DFT results

Li2CoW2O8 (lithium cobalt tungsten oxide) (space group P-1)
functional: r2SCAN+U
highest phonon frequency ω_max: 955 cm⁻¹
maximum longitudinal phonon frequency at the Gamma point: 954 cm⁻¹
mean phonon frequency: 393 cm⁻¹
Debye temperature from the mean phonon frequency: 755 K
width of the largest phonon bandgap: 14 cm⁻¹
zero-point energy (ZPE): 73.2 meV/atom

K2NiF4-type Rb2MgF4 (space group I4/mmm), n-type carriers
functional: r2SCAN + SOC
Seebeck coefficient at 600 K and a carrier concentration of 1e+18 cm⁻³: -498 uV/K
Seebeck coefficient at 600 K and a carrier concentration of 1e+19 cm⁻³: -302 uV/K
Seebeck coefficient at 600 K and a carrier concentration of 1e+20 cm⁻³: -127 uV/K